With r2SCAN+rVV10, we obtain for trigonal Ga5BiP4 (P-3m1, trigonal) a net spin moment of 0.00 μB per atom.

With DFT-HSE06, we obtain for Ga5As3P2 (Imm2) a formation enthalpy of -0.47 eV/atom.

With DFT-PBEsol, we obtain for the (113) facet of tetragonal Nb2V4InSn (P4/mmm, tetragonal) a surface energy γ of 2.17 J/m2.

Calculations on rhombohedral NaRh2NbO6 (R-3, rhombohedral) (non-spin-polarized) with DFT-r2SCAN yield a mass density of 5.98 g/cm³ and an E_coh of 5.34 eV/atom.

Calculations on monoclinic Sr2TaP2 (C2/m, monoclinic) with DFT-r2SCAN yield a net spin moment of 0.00 μB per atom.

Calculations on orthorhombic Ru2O5 (Pnma, orthorhombic) with DFT-r2SCAN yield a bulk modulus of 175 GPa.

Calculations on monoclinic Sr2Mg3O5 (C2/m, monoclinic) with DFT-r2SCAN yield a mass density of 4.32 g/cm³, a decomposition energy (negative if stable) of 76 meV per atom and an E_coh of 5.19 eV/atom.

With DFT-r2SCAN, we obtain for the (101) surface of Mg2SiO4 (Pnma) an ionization potential of 5.58 eV.

With r2SCAN+U, we obtain for cubic ZnMo2O4 (Fd-3m, cubic) a mass density of 6.34 g/cm³ and a decomposition energy (negative if stable) of -16 meV per atom.

With DFT-r2SCAN, we obtain for rhombohedral TiGeO3 (R-3, rhombohedral) a mass density of 3.83 g/cm³, a decomposition energy (negative if stable) of 95 meV per atom and an E_coh of 5.86 eV/atom.

With DFT-r2SCAN, we obtain for tetragonal Zr2Mn5Sn3 (P4mm, tetragonal) a net spin moment of 1.13 μB per atom.

With DFT-r2SCAN, we obtain for hexagonal Nb6Mn6Si4BAs (P-62m, hexagonal) a mean atomic volume of 14.1 Å^3/atom.

Calculations on the (203) facet of tetragonal Mn3AgAsTe2 (P4/nmm, tetragonal) with r2SCAN+rVV10 yield a surface energy γ of 0.77 J/m2.

With DFT-r2SCAN, we obtain for HoRh2 (Fd-3m) a bulk modulus of 173 GPa.

With DFT-r2SCAN, we obtain for the (101) facet of tetragonal Fe5BeB2 (I4/mcm, tetragonal) an E_vac − EF of 4.29 eV.

Calculations on trigonal YRhWO6 (P-31c, trigonal) with DFT-r2SCAN yield a calculated smallest direct gap of 1.30 eV.

With DFT-r2SCAN, we obtain for ZnAl3O5 (P63mc) a formation enthalpy of -2.65 eV/atom.

With DFT-r2SCAN, we obtain for hexagonal Ti2VNi9 (P-6m2, hexagonal) a formation enthalpy of -0.37 eV/atom.

Calculations on MgMn3Te4 (P4/nmm) with r2SCAN+rVV10 yield a bulk modulus of 23 GPa.

Calculations on triclinic Cu3ZrO4 (P1, triclinic) with DFT-r2SCAN yield a mass density of 6.17 g/cm³, a decomposition energy (negative if stable) of 75 meV per atom, an E_coh of 5.31 eV/atom and a density of states at the Fermi level of 0.07 per eV per atom.

With DFT-r2SCAN, we obtain for PtCu22Au4 (F-43m) a bulk modulus of 163 GPa.

Calculations on MnVF7 (C2/m) with r2SCAN+U yield a mass density of 3.12 g/cm³ and a decomposition energy (negative if stable) of 19 meV per atom.

Calculations on cubic MnCoRhAs (F-43m, cubic) with DFT-r2SCAN yield a maximum magnetic moment on an individual atom of 3.73 μB, a magnetization of 1.31 T, an absolute DOS spin polarization at EF of 85 % and a magnetic energy difference ΔE = E_other − EFM (lowest-energy other order) of 198 meV per magnetic atom.

With DFT-r2SCAN, we obtain for Zr2Mn3Al (R-3m) a bulk modulus of 89 GPa.

With r2SCAN+rVV10, we obtain for monoclinic Ho2(SO4)3 (C2, monoclinic) a mass density of 4.72 g/cm³. Experiment gives Ho2(SO4)3 (phase not stated) a density of 3.83 g/cm³ (296 K, sample not very pure, pycnometry).

With DFT-r2SCAN, we obtain for MnInSi (Pnma) a formation enthalpy of 0.04 eV/atom.

With DFT-r2SCAN, we obtain for tetragonal CaAu3BiF2 (P4mm, tetragonal) a mean atomic volume of 20.8 Å^3/atom.

Calculations on trigonal HgSeS3 (P31, trigonal) with DFT-r2SCAN yield a calculated electronic band gap of 1.71 eV.

With DFT-r2SCAN, we obtain for the (311) facet of orthorhombic Cs4(CN)Cl3 (Aem2, orthorhombic) a surface energy γ of 0.17 J/m2.

Calculations on rhombohedral Be2AlO2N (R3m, rhombohedral) with the RPA on the rivals' mixture (on r2SCAN's orbitals) yield an energy above the mixture of competing phases (RPA) of 103 meV per atom.

Calculations on trigonal Ba4IrO6(O2) (P3121, trigonal) with DFT-r2SCAN yield a net spin moment of 0.00 μB per atom.

Calculations on monoclinic Bi2SiTe5 (P2/m, monoclinic) with r2SCAN+rVV10 yield a net spin moment of 0.00 μB per atom.